cubic Li₂PtSn (F4̄3m)
functional: r2SCAN+rVV10
volume per atom: 15.5 A^3/atom

monoclinic Cs₂P₇Rb (Cm)
functional: r2SCAN+rVV10
signed distance to the hull of all other phases (positive above): 50 meV atom⁻¹